Computed values

NaIr2Ge2 (I4/mmm) by r2SCAN meta-GGA => net magnetic moment μ 0.00 μ_B/atom
K3Fe4S6 (C2/m) by DFT (PBEsol) => net magnetic moment μ 0.00 μ_B/atom
BaGe2S5 (Cm) by HSEsol => net magnetic moment μ 0.00 μ_B/atom
ordered Ta0.5Nb0.5S2 (Pm) by optB86b-vdW => net magnetic moment μ 0.00 μ_B/atom
Li2MgTiO4 (Pc) by r2SCAN meta-GGA => net magnetic moment μ 0.00 μ_B/atom
BaBe(BF4)F3 (P21) by r2SCAN meta-GGA => net magnetic moment μ 0.00 μ_B/atom
Zr2Re3Ru (P63/mmc) by DFT (PBE) => net magnetic moment μ 0.00 μ_B/atom
LaCo3H (R3m) by r2SCAN meta-GGA (remark: the magnetic order is undecided) => net magnetic moment μ 0.00 μ_B/atom
Ti2ZnH2 (I4/mmm) by r2SCAN+D3 => net magnetic moment μ 0.07 μ_B/atom
PbReO4Cl (Pmn21) by DFT (PBE) => net magnetic moment μ 0.00 μ_B/atom
K6Po2Te (P-62m) by r2SCAN+rVV10 => net magnetic moment μ 0.00 μ_B/atom
Ta2WOs (Fm-3m) by DFT (PBE) => net magnetic moment μ 0.00 μ_B/atom
SrCa2Br6 (Pbcn) by r2SCAN+rVV10 => net magnetic moment μ 0.00 μ_B/atom
MgIn2Se4 (R-3m) by HSE06 hybrid DFT => net magnetic moment μ 0.00 μ_B/atom
AgInS2 (Pna21) by r2SCAN meta-GGA => net magnetic moment μ 0.00 μ_B/atom
Cs4NaCl3 (Pm-3m) by r2SCAN+rVV10 => net magnetic moment μ 0.00 μ_B/atom